Calculated properties

When a (10-10)-oriented surface of ZnAg<sub>2</sub>La (space group R-3m) (7.9 Å thick film) is calculated with DFT (r2SCAN) (remark: doubtful: the cells may differ in a second way, such as a distortion that only some of them made, so their differences needn't come from the stated change), the WF is 3.27 eV. When a (11-20)-oriented surface of SmNaTe<sub>2</sub> (space group R-3m) (4.5 Å thick film) is calculated with PBEsol+SOC, the WF is 4.83 eV. When a (110)-oriented surface of In<sub>5</sub>TiSc<sub>4</sub> (space group P4/mmm) (8.8 Å thick film) is calculated with DFT (r2SCAN), the WF is 3.87 eV. When a sheet of HfTaNb2S8 (space group C2/m) (2 layers) is calculated with MS0, the WF is 5.61 eV. When the (100) surface of SrPtGa3 (space group Cmcm) (9.4 Å film) is calculated with hybrid DFT (HSE06), the WF is 3.82 eV. We ran DFT-PBEsol on the (110) surface of FeCo5Ga4 (space group P4/mmm) (8.0 Å film) and found that its WF is 4.94 eV. We ran r²SCAN+SOC on the (10-10) surface of Zr3Ir2RhAl3 (space group P-62m) (12.2 Å film) and found that its WF is 4.03 eV. When a (100)-oriented film of Zr<sub>4</sub>N<sub>5</sub> (approximately 11 Å thick, with C on the outermost N sites) is calculated with DFT-PBEsol, the WF is 3.14 eV. We ran DFT (r2SCAN) on Cl substituting for Te (site 2 of 3) in a sheet of Ta2Te3 (1 in 18) and found that its WF is 4.76 eV. We ran hybrid DFT (HSE06) on the (100) surface of TbNi2B2C (space group I4/mmm) (7.0 Å film) and found that its WF is 3.96 eV. Experiment gives Pd (Fm-3m) a work function of 5.12 eV (given as chemical potential of solid metal). We ran DFT-PBEsol on a (311)-oriented surface of palladium (space group Fm-3m) (10.5 Å thick film) and found that its WF is 5.05 eV. When a (001)-oriented surface of TiHfGe (space group I4/mmm) (22.1 Å thick film) is calculated with DFT (LDA), the WF is 3.64 eV.